Q: What does DFT (PBE) give for the chromium silicide CrSi2 in I4/mmm, no. 139?
A: The unit-cell edge length a is 3.087 Å, the c is 7.540 Å, the mass per unit volume is 5.000 g cm⁻³, the average distance from each atom to its closest neighbor is 2.476 Å and the minimum nearest-neighbour distance is 2.461 Å.
In the lab, CrSi2 (C40, P6222) shows a density of 4910 kg/m³.

Task: estimate the PBE+D3(BJ) result for an atomically thin sheet of Bi1 Sb1 Se2 Te1 in R-3m, no. 166 (layer number N = 1).
Answer: E_vac − E_CBM 4.67 eV

Q: What does PBE0@PBE give for a sheet of SnZnS2 in R3m (2 layers)?
A: The calculated band gap is 2.41 eV.

Q: What does DFT (PBEsol) give for HfSnGeSiO8 in P-1?
A: The V/N is 10.6 Å^3/atom.

Q: What does HSE06@PBE give for SnPtS2Se2 in C2/m?
A: The calculated Eg^dir is 1.521 eV.

Task: estimate the DFT (PBE) result for Zr3InN4 in Pm-3m.
Answer: speed of sound (shear waves, polycrystal) 3.628 km s⁻¹ and Debye temperature (elastic) 519.4 K

Q: What does TPSS give for an α-CsCl(110) slab (film thickness 8.6 Å)?
A: The ionization potential is 5.45 eV.
As measured, CsCl (Pm-3m) has an ionisation energy of 7.71 eV (photoelectric threshold).

Q: What does DFT (PBEsol) give for the (110) face of Fe-Pt-Ni compound Fe2PtNi in Pmmm, no. 47 (film thickness 4.2 Å)?
A: The average distance from each atom to its closest neighbor is 2.444 Å.

Task: estimate the DFT (PBEsol) result for a C2 Hf3 N2 Ti1(110) slab in P4mm, no. 99 (film thickness 11.4 Å).
Answer: electronic DOS in a window of about ±0.2 eV centered on the Fermi energy 0.227 states/eV per atom

Q: What does PET-OMat-S (machine-learned potential) give for Fe3Co2Ni in P4/mmm?
A: The incompressibility is 164 GPa.

Q: What does PW91 give for an atomically thin sheet of B1 N1 in P-6m2, no. 187 (4-layer) (remark: doubtful)?
A: The CBM effective mass is 0.53 m0.

Q: What does PBEsol+D3(BJ) give for the (100) surface of In2GaP3 in I-4m2 (8.1 Å film)?
A: The calculated Eg^dir is 1.430 eV.

Task: estimate the DFT (PBEsol) result for neutral antisite Te on the Tl sublattice in Bi1 Se1 Te1 Tl1 in R3m, no. 160 (supercell size: 28 atoms).
Answer: average displacement of first-nearest-neighbor atoms away from the defect site -0.101 Å and maximum atomic displacement in the host lattice 0.513 Å

Task: estimate the PET-OMat-S (machine-learned potential) result for a neutral B vacancy (3-fold site) in B2 C1 Se1 in R3m, no. 160 (28-atom supercell, elemental reference states).
Answer: defect formation enthalpy ΔHf 2.87 eV

Task: estimate the r2SCAN meta-GGA result for an Al3 As2 P1(11-20) slab in P3m1, no. 156 (film thickness 4.0 Å).
Answer: E_vac − E_CBM 3.61 eV

Task: estimate the PW91 result for the gold iron telluride AuFeTe2 in P-3m1, no. 164 (remark: doubtful: it includes the strain energy of another functional's geometry).
Answer: formation energy per atom 0.28 eV/atom

Task: estimate the PET-OMat-S (machine-learned potential) result for the Co-Ni-Al compound CoNiAl2 in P2/m, no. 10.
Answer: incompressibility 138 GPa

Task: estimate the DFT (PBEsol) result for a (0001) film of Ag (about 12 Å thick).
Answer: vacuum work function 4.63 eV

Task: estimate the PET-MAD-S 1.6 (machine-learned potential) result for the tungsten molybdenum boride WMoB4 in R3m, no. 160.
Answer: lowest ω_opt(Γ) (< 0 if imaginary) 154.6 cm⁻¹

Task: estimate the DFT (PBE) result for the (100) surface of PbSi2C3 in Imm2 (4.9 Å film).
Answer: calculated band gap 0.00 eV

Task: estimate the optB88-vdW result for the (010) face of tungsten zirconium silicide WZrSi2 in Pmc2_1, no. 26 (film thickness 14.9 Å).
Answer: electronic DOS in a window of about ±0.2 eV centered on the Fermi energy 0.590 states/eV per atom

Task: estimate the DFT (PBE) result for a Ge1 Si1 W1(010) slab in Cmmm, no. 65 (film thickness 8.1 Å).
Answer: average distance from each atom to its closest neighbor 2.569 Å, film thickness measured between the outermost atomic centers 7.280 Å and minimum nearest-neighbour distance 2.439 Å

Q: What does PBE+D3 give for a Bi1 Na2 O4 Sb1(100) slab in C2, no. 5 (film thickness 8.8 Å) (remark: doubtful: it includes the strain energy of another functional's geometry)?
A: The surface energy γ is 0.66 J/m2.

Task: estimate the DFT (PBE) result for the (11-20) face of copper niobium oxide CuNbO3 in R-3c, no. 167 (film thickness 10.3 Å).
Answer: E_vac − E_CBM 4.75 eV